Simulation summary

Formula  Symmetry  System  Method  c-axis length [Å]  D_calc [g/cm^3]  Nearest-neighbor distance averaged over all atoms [Å]  Shortest Ti nearest-neighbour distance [Å]  Maximum distance from Ti to its first-shell neighbors [Å]  Strain perpendicular to the (10-10) plane [%]
Al1 Ni1 Pd1 Ti1  P-6m2, hexagonal  -1% biaxial strain parallel to (10-10)  r²SCAN  7.895  6.966  2.496  2.618  2.971  0.894